low-density non-crystalline InGaZnO4 (mass density 4.75 g/cm³), O atom (bonded to 2 In and 1 Ga; 3.66 Å from the defect) at an O vacancy holding one H (charge -1; as H on metal; the missing O was bonded to 1 In, 1 Ga and 1 Zn; nearest metals In at 2.0 Å, Zn at 2.0 Å, Ga at 2.0 Å, Ga at 3.0 Å and Zn at 3.7 Å) by HSE06 on r²SCAN geometries (remark: such values missed their lab check; a learned potential made the glass; it may ionize in a larger cell; metals trap two of the electrons, and in HSE06 such forms are almost never as stable as charge +1) => C_Q (e²qQ/h) of ¹⁷O 5.89 MHz